DFT results

At the PBEsol level, a (110)-oriented CrFeNb₂ surface (P4/mmm, No. 123) (d_slab = 8.6 Å) shows an electron work function of 4.52 eV.
At the rev-vdW-DF2 level, an ultrathin sheet of HfSTe (P3m1, No. 156) (4 ML) (remark: doubtful) shows an electron work function of 4.72 eV.
At the LDA level, a (112̄0)-oriented AgAl surface (R3̄m, No. 166) (d_slab = 4.4 Å) shows an electron work function of 4.70 eV.
According to PBEsol, a (101̄0)-oriented Pd₂Si surface (P6̄2m, No. 189) (d_slab = 5.6 Å) has an electron work function of 4.79 eV. When Pd2Si (P-62m) is measured, the work function is 5.1 eV.
At the PBE level, a (010)-oriented Al₃CuTi₂ surface (Cm, No. 8) (d_slab = 5.8 Å) shows an electron work function of 4.02 eV.
According to PBEsol, a (110)-oriented AlAuMn₂ surface (Pmmm, No. 47) (d_slab = 6.7 Å) has an electron work function of 4.66 eV.
According to PBEsol, a (001)-oriented MnP-type NiSi surface (d_slab = 8.3 Å) has an electron work function of 4.47 eV. As measured, NiSi (Pnma) has a work function of 4.84 eV (approximate value).
At the PBEsol level, a (100)-oriented SiTeZr surface (P4/nmm, No. 129) (d_slab = 5.5 Å) shows an electron work function of 4.51 eV.
According to r2SCAN, the (101) surface of CaFe2P2 (I4/mmm) (10.7 Å film) (remark: doubtful) has an electron work function of 4.69 eV.
At the LDA level, a (010)-oriented AgCa₂Si surface (Amm2, No. 38) (d_slab = 7.8 Å) shows an electron work function of 3.11 eV.
According to PBEsol, the (001) surface of Mn2CoO3 (Immm) (13.4 Å film) has an electron work function of 3.81 eV.
At the WC level, a (110)-oriented slab of K (roughly 11 Å in thickness, outermost K sites occupied by Pb) shows an electron work function of 4.37 eV.